Computed values

C interstitial at SiO₂/4H-SiC interfaces on the two polar faces, 0.9 Å into the amorphous SiO2 from interface 1, the Si face, (0001), of 4H-SiC against SiO2, bonded to 1 C + 1 O + 1 Si at charge +2, bonded to 1 C + 2 Si at charge -2 / DFT (r2SCAN) (remark: one site in one model; shallow levels aren't counted; the defect moves or rebonds away from this site) / favoured charge state with the Fermi energy at the 4H-SiC VBM 2 e / q(E_F = E_C), 4H-SiC -1 e
Si dangling bond (backed by three C) with N in place of the Si near the interface of Al2O3 on 4H-SiC(0001), 0.9 Å into the 4H-SiC from interface 1, the Si face, (0001), of 4H-SiC against Al2O3 / DFT (r2SCAN) (remark: one site in one model; shallow levels aren't counted) / favoured charge state with the Fermi energy at the 4H-SiC VBM 1 e / q(E_F = E_C), 4H-SiC -1 e